Computed values

Sc3Al2N5 [C2/m, no. 12] was studied in PBE (remark: doubtful), where its electron effective mass m* equals 0.32 m0.

Within r2SCAN+D3(BJ), a sheet of Sn3SSe5 [Cm, no. 8] (2-layer-thick film) (remark: doubtful) is found to have an electron effective mass m* of 0.33 m0.

Within revPBE, NaLiTaNbO6 [R3, no. 146] is found to have an electron effective mass m* of 1.28 m0.

Na2Ag3Cl5 [C2/m, no. 12] was studied in PBEsol, where its electron effective mass m* equals 0.31 m0.